Calculated properties

When a free-standing (0001) film of 8 cation layers cut from layered hexagonal (P63/mmc) ZnO (indices based on a 3.4 × 3.4 × 4.4 Å unit cell, bare surfaces) is calculated with one-shot HSE06 on r2SCAN+rVV10 orbitals and geometries (remark: not checked against measurements; the k-mesh can miss a band edge), the electron affinity (EA) based on the bulk conduction band edge, averaged over the top and bottom surfaces is 3.96 eV. We ran harmonic transition-state theory on RPBE//rev-vdW-DF2 on the reaction Zr(N(CH3)2)2* → Zr(CH3NCH2)(N(CH3)2)* + H* on Si-terminated ZrSi2(021) (axes c < a < b) (remark: the barrier may be too low, as DFT didn't follow the whole path) and found that its log10(k$_{f}$/s⁻¹) at 200 °C is 2.8, its log10(k$_{f}$/s⁻¹) at 300 °C is 4.6, its log10(k$_{f}$/s⁻¹) at 400 °C is 5.8 and its log10 of the reverse rate constant in s⁻¹ at 300 °C, per site at unit coverages is 2.6. We ran DD-PBE0 on HSE06 geometries on the P self-interstitial in ZB indium phosphide (charge +2, spin 1/2, about C3v symmetry, nucleus: In with 4 P at 2.55 to 2.57 Å, 5.76 Å from the atom with the most spin) (remark: this charge is never the stable one; the isotropic part lacks core polarization) and found that its ¹¹⁵In isotropic hyperfine constant is 32.8 MHz and its anisotropic ¹¹⁵In hyperfine interaction constant b (A∥ = a + 2b) is 6.07 MHz. We ran r²SCAN on a freestanding (111) thin film (t = 5.07 nm) of cubic aluminum (space group Fm-3m) (22 monolayers, 300 K, transport along [10-1], projected onto atomic spheres) and found that its ballistic conductance projected onto layer 1 from the top, normalized to the total is 5.4 %, its ballistic conductance projected onto layer 2 from the top, normalized to the total is 4.8 %, its ballistic conductance projected onto layer 3 from the top, normalized to the total is 4.6 %, its ballistic conductance projected onto layer 4 from the top, normalized to the total is 4.4 %, its ballistic conductance projected onto layer 5 from the top, normalized to the total is 4.4 % and its ballistic conductance projected onto layer 6 from the top, normalized to the total is 4.4 %. When the process OsCl(g) + e⁻ → Os⁺(g) + Cl(g) + 2e⁻ is calculated with CCSD(T)//ωB97X-D3(BJ) (remark: not checked against measurements; includes a large, rough spin-orbit shift), the thermochemical threshold at 0 K is 11.72 eV. We ran r²SCAN on the complex formed by a Si-on-C antisite defect and the C self-interstitial in 4H-silicon carbide (4H polytype, charge 0, C1 symmetry, local vibrational mode: the 3rd highest of 3, mostly of atoms other than the defect's C, in a phonon gap) (remark: its lab check passed, but had no case like this) and found that its harm. freq. is 669 cm-1 and its harmonic wavenumber for ²⁸Si → ³⁰Si substitution at a site 1.85 Å from the C atom of the defect is 659 cm-1. When the complex formed by W incorporated on the In sublattice and a vacancy on the Zn sublattice in monoclinic IGZO (space group P2/m) (Ga and Zn ordered in rows, charge +2, spin 1/2, on the In site with 6 O at a mean 2.19 Å, about C1 symmetry, nucleus: O with 1 Zn at 1.99 Å and 3 In at 2.16 to 2.18 Å, 2.92 Å from the atom with the most spin) is calculated with HSE06 (remark: not fully relaxed), the ¹⁷O isotropic hyperfine coupling constant is -2.54 MHz, the ¹⁷O anisotropic HFCC A$_{aniso}$ (A∥ = A$_{iso}$ + 2A_aniso) is -3.30 MHz, the ¹⁷O nuclear quadrupole coupling e²Qq/h is -0.70 MHz, the η is 0.64, the ∫(ρ↑ − ρ↓) dV over the atom's Voronoi cell is 0.016 electrons and the N$_{p}$↑ − N$_{p}$↓ in the atom's PAW sphere is 0.015 electrons. When bis(cyclopentadienyl)ruthenium adsorbed on a full inhibitor layer of aniline (bound by aniline → C6H6N* + ½ H2; 4.5 per nm²), less one molecule per cell, on bare TiN(100) (1.78 nm² cell, gas at 10 Pa) is calculated with transition-state theory on optB88-vdW//r2SCAN+rVV10 (remark: not checked against measurements; with estimated vibrations), the log10 of the equilibrium fractional coverage by the intact molecule at 250 °C, ignoring reactions is 0.0.